Calculated properties

DFT-LDA run on In₂GaAl₂P₅ [Cm], neutral aluminum self-interstitial (Alᵢ), 30-site supercell (remark: doubtful) finished: M_tot per cell = 0.000 Bohr magnetons, highest spin moment of any atom = 0.000 Bohr magnetons
DFT (PBEsol) run on Cd₃ZnS₃Se [Pm], substitutional silver impurity at the zinc site (AgZn), 1-in-4 replacement (remark: doubtful) finished: M_tot per cell = 0.373 Bohr magnetons, highest spin moment of any atom = 0.052 Bohr magnetons
DFT (PBE) run on WMoO₆ [P4cc], substitutional niobium impurity at the tungsten site (NbW), 1-in-4 replacement (remark: doubtful: the moment doesn't fit the electron count, so bands are partly filled on this k-mesh) finished: M_tot per cell = 0.535 Bohr magnetons, highest spin moment of any atom = 0.080 Bohr magnetons
DFT (PBEsol) run on YGaN₂ [P-4m2], neutral gallium vacancy (VGa), 32-site supercell (remark: doubtful: the moment doesn't fit the electron count, so bands are partly filled on this k-mesh) finished: M_tot per cell = 2.848 Bohr magnetons, highest spin moment of any atom = 0.241 Bohr magnetons
SCAN run on Ge₃Si₃N₈ [P-6], substitutional carbon impurity at the nitrogen site (CN) (next to 1 Ge and 2 Si), doped with 12.5% carbon finished: M_tot per cell = 1 Bohr magnetons, highest spin moment of any atom = 0.254 Bohr magnetons
WC run on LiF [Fm-3m], substitutional sulfur impurity at the fluorine site (SF), 1-in-27 replacement finished: M_tot per cell = 1 Bohr magnetons, highest spin moment of any atom = 0.444 Bohr magnetons
DFT (PBE) run on Na3CuO2 [R-3c], Co substituting for Cu, 1 in 4 finished: M_tot per cell = 2 Bohr magnetons, highest spin moment of any atom = 1.716 Bohr magnetons
rVV10 run on Zn₃In₂Te₆ [P3m1], substitutional cadmium impurity at the indium site (CdIn) (4-fold site), 1-in-6 replacement (remark: doubtful: the moment doesn't fit the electron count, so bands are partly filled on this k-mesh) finished: M_tot per cell = 0.554 Bohr magnetons, highest spin moment of any atom = 0.046 Bohr magnetons
PW91 run on InPS4 [I-4], Cd substituting for In, 1 in 5 (remark: doubtful) finished: M_tot per cell = 0.000 Bohr magnetons, highest spin moment of any atom = 0.000 Bohr magnetons
DFT (PBEsol) run on InGaAl₂N₄ [P-42m], substitutional lead impurity at the gallium site (PbGa), 1-in-4 replacement finished: M_tot per cell = 0.925 Bohr magnetons, highest spin moment of any atom = 0.121 Bohr magnetons
DFT (PBE) run on FeVO₄ [Cmcm], substitutional tin impurity at the vanadium site (Sn(V)), 1-in-6 replacement (remark: not the ground state) finished: M_tot per cell = 27 Bohr magnetons, highest spin moment of any atom = 3.976 Bohr magnetons
DFT-LDA run on Mg₇ZnO₈ [Cmmm], neutral magnesium vacancy (VMg) (site 1 of 3), 32-site supercell (remark: doubtful: the moment doesn't fit the electron count, so bands are partly filled on this k-mesh) finished: M_tot per cell = 1.532 Bohr magnetons, highest spin moment of any atom = 0.149 Bohr magnetons